Calculated properties

## amorphous InGaZnO$_{4}$ quenched at 270 K/ps, O atom (bonded to 1 In, 2 Ga and 1 Zn; 3.36 Å from the defect) at interstitial H (charge +1; as a hydroxyl; nearest metals Ga at 2.4 Å, Zn at 2.5 Å, Zn at 2.6 Å, In at 2.9 Å and Zn at 2.9 Å)
DFT-r2SCAN results
remark: such values missed their lab check; a learned potential made the glass; includes a lasting rearrangement of the glass
quadrupole coupling C_Q of ¹⁷O: 1.54 MHz
field-gradient asymmetry η: 0.73